DFT results

HSE06@PBE run on Ga3InO6 (Cm, monoclinic), under 4.5 GPa finished: theoretical electronic band gap = 3.53 eV [observed: (In0.25Ga0.75)2O3 (alloy): band gap = 4.55 eV (film)]